## AgAl (R-3m, rhombohedral)
r2SCAN results
density of states N(E) averaged over approximately E_F ± 0.2 eV: 0.261 states/eV per atom